First-principles data

Crystal, Case, Theory, Remark, Optical dielectric constant ε_opt (E ∥ a), ε^∞_bb, Electronic (ion-clamped) permittivity along c
perovskite SrTiO3 with 2 Al for Ti and 1 O vacancy in 8 formula units, "lowest arrangement found, stress-free, space group Amm2, pseudocubic axes a ≤ b ≤ c", PBEsol on r²SCAN+rVV10 geometries, this method missed its lab check; its symmetry isn't settled, 5.55, 5.55, 5.63
perovskite CaTiO3, "(001) film at +3% biaxial strain, space group Pmn21, pseudocubic axes a ≤ b", PBEsol, the same calculation in PBEsol on the r2SCAN+rVV10 structure missed its lab check, 5.51, 5.51, 5.93
rutile cell of 8 TiO2 formula units with substitution of 2 Ga for Ti and 2 Cl for O, "most stable configuration found, cell and ions fully relaxed, Cm symmetry, ideal rutile axes (a ≤ b)", LDA, the same calculation in PBEsol on the r2SCAN+rVV10 structure missed its lab check, 5.62, 5.62, 6.74
Sr4Zr3O10 in the Ruddlesden-Popper structure, "P21/c, zero stress, ideal RP cell axes, a ≤ b", PBEsol on r²SCAN+rVV10 geometries, this method missed its lab check; the Ruddlesden-Popper cell can't hold tilts that may lower it, 4.46, 4.46, 4.42
perovskite modification of SrTiO3, "(110) film at +3% biaxial strain, space group Cc, pseudocubic axes a ≤ b", PBEsol, the same calculation in PBEsol on the r2SCAN+rVV10 structure missed its lab check, 5.81, 5.81, 5.52
perovskite SrSnO3, "(001) film at -2% biaxial strain, space group P21/m, pseudocubic axes a ≤ b", LDA, the same calculation in PBEsol on the r2SCAN+rVV10 structure missed its lab check, 4.28, 4.26, 4.36
"(Ga, Li) co-doped rutile TiO2 (2 Ti-site Ga and 2 interstitial Li in 8 f.u.)", "lowest-energy configuration in the search, zero-stress geometry, symmetry C2, a ≤ b along the parent rutile axes", PBEsol on r²SCAN+rVV10 geometries, this method missed its lab check; functionals give different forms of the rutile cell, 5.23, 5.11, 6.51
rutile TiO2 with 1 Te for Ti in 16 formula units, "stress-free, space group Fmm2, the ideal rutile cell's axes a ≤ b", PBEsol on r²SCAN+rVV10 geometries, this method missed its lab check; its symmetry isn't settled, 7.76, 7.76, 9.38
B1 MgO, "(111) film clamped to the lattice of VN, space group R-3m, pseudocubic axes a ≤ b ≤ c", LDA, the same calculation in PBEsol on the r2SCAN+rVV10 structure missed its lab check, 3.06, 3.06, 3.06
Ca3Ti2O7 in the Ruddlesden-Popper structure, "unstressed polar Cmc2₁ phase, ideal Ruddlesden-Popper axes with a ≤ b", PBEsol on r²SCAN+rVV10 geometries, this method missed its lab check, 5.51, 5.51, 5.25
"TiO2:Al (rutile, 2 Al_Ti + 1 V_O in 24 f.u.)", "most stable configuration found, cell and ions fully relaxed, Cm symmetry, ideal rutile axes (a ≤ b)", PBEsol, the same calculation in PBEsol on the r2SCAN+rVV10 structure missed its lab check, 6.51, 6.51, 7.96
TiO2 (rutile), "(101) film at +3% biaxial strain, space group P1, the ideal rutile cell's axes", PBEsol, the same calculation in PBEsol on the r2SCAN+rVV10 structure missed its lab check, 6.53, 6.59, 8.44
perovskite modification of LaScO3, "(111) film at 0% biaxial strain, space group Pnma, pseudocubic axes a ≤ b ≤ c", PBEsol on r²SCAN+rVV10 geometries, this method missed its lab check; functionals give different space groups, 4.99, 5.14, 5.14
4-formula-unit SrTiO3 perovskite supercell with 3 Ba substituted for Sr, "lowest arrangement found, (001) film clamped to the lattice of SrVO3, space group P4mm, pseudocubic axes a ≤ b", LDA, the same calculation in PBEsol on the r2SCAN+rVV10 structure missed its lab check; functionals give different forms of the perovskite cell; for one orientation of the dopants, 6.18, 6.18, 5.22
perovskite modification of SrHfO3, "(001) film, +2% biaxial epitaxial strain, Pnma, apc ≤ bpc", LDA, the same calculation in PBEsol on the r2SCAN+rVV10 structure missed its lab check, 4.48, 4.48, 4.42
rutile-type TiO2 with 7 Sn substituted for Ti per 8 formula units, "one quasi-random cell, stress-free, space group Immm, the ideal rutile cell's axes a ≤ b", PBEsol, the same calculation in PBEsol on the r2SCAN+rVV10 structure missed its lab check, 4.74, 4.74, 5.26